Calculated properties

According to r2SCAN+rVV10, CuInSn2S4 (No. 4) has a density of 4.61 g/cm³, an energy above competing phases of 79 meV/atom and a cohesive energy of 3.75 eV/atom.
At the r2SCAN+rVV10 level, ordered Cd0.25Zn0.75In (No. 139) shows a density of 7.68 g/cm³, a cohesive energy of 1.98 eV/atom and a states at Fermi level of 0.407 per eV per atom.